We ran r2SCAN on the midpoint of the slip by 1/6[11-2] on (111) in a random fcc Al0.833Zn0.167 alloy (without segregation) (remark: not checked against measurements) and found that its generalized stacking fault energy is 194 mJ/m². We ran PBEsol on r2SCAN geometries on random bcc W0.833Re0.167 at a shear displacement of b/2 on the (110) plane (b = 1/2[1-11]) (without segregation) (remark: not checked against measurements) and found that its generalized stacking fault energy is 1507 mJ/m². We ran PBEsol on r2SCAN geometries on the midpoint of the slip by 1/6[11-2] on (111) in a random fcc Cu0.917Au0.083 alloy (without segregation) (remark: not checked against measurements) and found that its generalized stacking fault energy is 170 mJ/m². When random bcc W0.917Ru0.083 at a shear displacement of b/2 on the (110) plane (b = 1/2[1-11]) (without segregation) is calculated with r2SCAN (remark: not checked against measurements), the generalized stacking fault energy is 1592 mJ/m². We ran RPBE on r2SCAN geometries on random bcc Mo0.667Re0.333 at a shear displacement of b/2 on the (110) plane (b = 1/2[1-11]) (without segregation) (remark: not checked against measurements) and found that its generalized stacking fault energy is 1013 mJ/m². When the 0.5 point of the 1/3[1-100] slip path on (0001) in random hcp Ru0.833Ta0.167 (without segregation) is calculated with r2SCAN (remark: not checked against measurements), the generalized stacking fault energy is 645 mJ/m². When the midway position of the rigid shift by 1/6[11-2] across (111) in a random face-centred cubic Cu0.917Pd0.083 alloy (without segregation) is calculated with r2SCAN (remark: not checked against measurements), the generalized stacking fault energy is 180 mJ/m². We ran r2SCAN on the midway position of the rigid shift by 1/6[11-2] across (111) in a random face-centred cubic Al0.917Si0.083 alloy (without segregation) (remark: not checked against measurements) and found that its generalized stacking fault energy is 171 mJ/m². When the 0.5 point of the 1/3[1-100] slip path on (0001) in random hcp Ru0.667Mo0.333 (without segregation) is calculated with r2SCAN (remark: not checked against measurements), the generalized stacking fault energy is 584 mJ/m². When the midpoint of the slip by 1/6[11-2] on (111) in a random fcc Cu0.917Ag0.083 alloy (without segregation) is calculated with PBEsol on r2SCAN geometries (remark: not checked against measurements), the generalized stacking fault energy is 167 mJ/m². When the midpoint of the 1/6[11-2](111) slip path in aluminium (Al) (space group #225) (in a short supercell) is calculated with PBEsol on r2SCAN geometries (remark: not checked against measurements), the generalized stacking fault energy is 162 mJ/m². When the midway position of the rigid shift by 1/6[11-2] across (111) in a random face-centred cubic Ag0.833Mg0.167 alloy (without segregation) is calculated with RPBE on r2SCAN geometries (remark: not checked against measurements), the generalized stacking fault energy is 77.9 mJ/m². We ran PBEsol on r2SCAN geometries on the midpoint of the slip by 1/2[1-11] on (110) in a random bcc W0.75Mo0.25 alloy (without segregation) (remark: not checked against measurements) and found that its generalized stacking fault energy is 1750 mJ/m². We ran RPBE on r2SCAN geometries on the midpoint of the slip by 1/6[11-2] on (111) in Ag (space group Fm-3m) (in a short supercell) (remark: not checked against measurements) and found that its generalized stacking fault energy is 82.6 mJ/m². We ran PBEsol on r2SCAN geometries on the midway position of the rigid shift by 1/6[11-2] across (111) in a random face-centred cubic Au0.917Sn0.083 alloy (without segregation) (remark: not checked against measurements) and found that its generalized stacking fault energy is 56.2 mJ/m². We ran r2SCAN on the midpoint of the slip by 1/6[11-2] on (111) in a random fcc Al0.833Mg0.167 alloy (without segregation) (remark: not checked against measurements) and found that its generalized stacking fault energy is 158 mJ/m². We ran RPBE on r2SCAN geometries on the midway position of the rigid shift by 1/6[11-2] across (111) in a random face-centred cubic Al0.917Ga0.083 alloy (without segregation) (remark: not checked against measurements) and found that its generalized stacking fault energy is 128 mJ/m². We ran RPBE on r2SCAN geometries on random bcc W0.75Ta0.25 at a shear displacement of b/2 on the (110) plane (b = 1/2[1-11]) (without segregation) (remark: not checked against measurements) and found that its generalized stacking fault energy is 1651 mJ/m². When the midway position of the rigid shift by 1/6[11-2] across (111) in a random face-centred cubic Cu0.25Au0.75 alloy (without segregation) is calculated with RPBE on r2SCAN geometries (remark: not checked against measurements), the generalized stacking fault energy is 85.4 mJ/m². When the midpoint of the slip by 1/6[11-2] on (111) in a random fcc Cu0.667Zn0.333 alloy (without segregation) is calculated with RPBE on r2SCAN geometries (remark: not checked against measurements), the generalized stacking fault energy is 111 mJ/m². When the midway position of the rigid shift by 1/6[11-2] across (111) in a random face-centred cubic Ag0.75Mg0.25 alloy (without segregation) is calculated with PBEsol on r2SCAN geometries (remark: not checked against measurements), the generalized stacking fault energy is 95.5 mJ/m². When the 0.5 point of the 1/3[1-100] slip path on (0001) in random hcp Ru0.833Pt0.167 (without segregation) is calculated with PBEsol on r2SCAN geometries (remark: not checked against measurements), the generalized stacking fault energy is 811 mJ/m². We ran r2SCAN on the 0.5 point of the 1/3[1-100] slip path on (0001) in random hcp Ru0.667W0.333 (without segregation) (remark: not checked against measurements) and found that its generalized stacking fault energy is 581 mJ/m². When the midway position of the rigid shift by 1/6[11-2] across (111) in a random face-centred cubic Cu0.917Ni0.083 alloy (without segregation) is calculated with PBEsol on r2SCAN geometries (remark: not checked against measurements), the generalized stacking fault energy is 206 mJ/m². We ran RPBE on r2SCAN geometries on random bcc W0.917Ti0.083 at a shear displacement of b/2 on the (110) plane (b = 1/2[1-11]) (without segregation) (remark: not checked against measurements) and found that its generalized stacking fault energy is 1735 mJ/m². When the midway position of the rigid shift by 1/6[11-2] across (111) in a random face-centred cubic Ag0.917Mg0.083 alloy (without segregation) is calculated with RPBE on r2SCAN geometries (remark: not checked against measurements), the generalized stacking fault energy is 80.5 mJ/m². When the midpoint of the slip by 1/2[1-11] on (110) in a random bcc Mo0.833Re0.167 alloy (without segregation) is calculated with PBEsol on r2SCAN geometries (remark: not checked against measurements), the generalized stacking fault energy is 1296 mJ/m². When the 0.5 point of the 1/3[1-100] slip path on (0001) in random hcp Ru0.667Ir0.333 (without segregation) is calculated with RPBE on r2SCAN geometries (remark: not checked against measurements), the generalized stacking fault energy is 806 mJ/m². We ran PBEsol on r2SCAN geometries on the midpoint of the slip by 1/6[11-2] on (111) in a random fcc Au0.917Ni0.083 alloy (without segregation) (remark: not checked against measurements) and found that its generalized stacking fault energy is 104 mJ/m². When the midway position of the rigid shift by 1/6[11-2] across (111) in a random face-centred cubic Cu0.5Pd0.5 alloy (without segregation) is calculated with r2SCAN (remark: not checked against measurements), the generalized stacking fault energy is 171 mJ/m². We ran r2SCAN on the midway position of the rigid shift by 1/6[11-2] across (111) in a random face-centred cubic Ag0.917In0.083 alloy (without segregation) (remark: not checked against measurements) and found that its generalized stacking fault energy is 90.2 mJ/m². We ran RPBE on r2SCAN geometries on the midpoint of the slip by 1/6[11-2] on (111) in a random fcc Ir0.833Ru0.167 alloy (without segregation) (remark: not checked against measurements) and found that its generalized stacking fault energy is 664 mJ/m².